[transition-state theory on ωB97M-V//r2SCAN+rVV10] amorphous Si3N4 with 4.3×10¹⁴ cm⁻² NH2 and 4.3×10¹⁴ cm⁻² NH, MoO2Cl2 adsorbed on a full inhibitor layer of CF3COOH (bound by CF3COOH + NH2* → C2O2F3* + NH3; 3.4 per nm²), less one molecule per cell,, lateral cell area 1.16 nm², under 10 Pa of gas (remark: not checked against measurements; one patch of a glass that a learned potential made; the slab has a lower form; with estimated vibrations): common logarithm of the fraction of sites occupied by the intact molecule at equilibrium at 400 °C, disregarding reactions = -6.5
[transition-state theory on r2SCAN+rVV10] methylated amorphous SiO2 (a model of SiOCH), with 2.8 Si-CH3 and 1.4 OH per nm², carrying the product of O-H* + Ru(dmbd)(CO)3 → O-Ru(CO)3(dmbd·H)*, H2 adsorbed, 1.45 nm² cell, gas at 10 Pa (remark: not checked against measurements; one patch of a glass that a learned potential made; the slab may have a lower form): common logarithm of the fraction of sites occupied by the intact molecule at equilibrium at 250 °C, disregarding reactions = -7.6
[transition-state theory on rev-vdW-DF2//r2SCAN+rVV10] amorphous Al2O3 with 7.2 OH per nm², carrying the product of O-H* + RuO4 → O-RuO3(OH)*, H2 adsorbed, lateral cell area 1.11 nm², under 10 Pa of gas (remark: not checked against measurements; one patch of a glass that a learned potential made; the slab has a lower form): common logarithm of the fraction of sites occupied by the intact molecule at equilibrium at 250 °C, disregarding reactions = -7.7
[transition-state theory on rev-vdW-DF2//r2SCAN+rVV10] clean W(110), HfI4 adsorbed on a full inhibitor layer of butylphosphonic acid (bound by BuPO3H2 → PC4H10O3* + ½ H2; 5.4 per nm²), lateral cell area 1.48 nm², under 10 Pa of gas (remark: not checked against measurements; with estimated vibrations): common logarithm of the fraction of sites occupied by the intact molecule at equilibrium at 250 °C, disregarding reactions = -9.5
[transition-state theory on optB88-vdW//r2SCAN+rVV10] clean Cu(111), benzotriazole adsorbed, lateral cell area 0.88 nm², under 10 Pa of gas (remark: not checked against measurements): common logarithm of the fraction of sites occupied by the intact molecule at equilibrium at 250 °C, disregarding reactions = -5.6
[transition-state theory on optB88-vdW//r2SCAN+rVV10] clean TiN(100) surface, tetrakis(dimethylamido)hafnium adsorbed on a full inhibitor layer of acetic acid (bound by AcOH → C2H3O2* + ½ H2; 5.6 per nm²), lateral cell area 1.78 nm², under 10 Pa of gas (remark: not checked against measurements; its electronic state is in doubt; with estimated vibrations): common logarithm of the fraction of sites occupied by the intact molecule at equilibrium at 250 °C, disregarding reactions = -9.2
[transition-state theory on optB88-vdW//r2SCAN+rVV10] clean Ru(0001), (cyclopentadienyl)tris(dimethylamido)hafnium adsorbed on a full inhibitor layer of trichloro(propyl)silane (bound by Si(nPr)Cl3 → SiC3H7Cl* + 2 Cl*; 1.3 per nm²), less one molecule per cell,, lateral cell area 1.57 nm², under 10 Pa of gas (remark: not checked against measurements; the inhibitors move aside, over an unknown barrier; with estimated vibrations): common logarithm of the fraction of sites occupied by the intact molecule at equilibrium at 250 °C, disregarding reactions = 0.0
[transition-state theory on rev-vdW-DF2//r2SCAN+rVV10] amorphous HfO2 with 6.7×10¹⁴ OH/cm², (dimethylamino)trimethylsilane adsorbed, lateral cell area 1.19 nm², under 10 Pa of gas (remark: not checked against measurements; one patch of a glass that a learned potential made): common logarithm of the fraction of sites occupied by the intact molecule at equilibrium at 250 °C, disregarding reactions = -7.8